Calculated properties

Q: What does HSE06 on r²SCAN geometries give for a Ga atom (bonded to 4 O; 2.37 Å from the defect) at interstitial H (charge -1; as a hydroxyl; nearest metals Ga at 2.4 Å, In at 2.5 Å, Zn at 2.6 Å, In at 2.7 Å and Zn at 2.7 Å) in amorphous InGaZnO4 (cooled at 270 K/ps) (remark: such values missed their lab check; a learned potential made the glass; it may ionize in a larger cell; metals trap two of the electrons, and in HSE06 such forms are almost never as stable as charge +1; includes a lasting rearrangement of the glass)?
A: The ⁷¹Ga NMR quadrupolar coupling parameter C_Q is -23.4 MHz.